First-principles data

monoclinic ordered Ta$_{0.25}$Nb$_{0.75}$N in Pm, monoclinic was studied in PET-OMat-S (machine-learned potential) (remark: without LO-TO splitting), where its top zone-centre optical mode equals 586 cm⁻¹.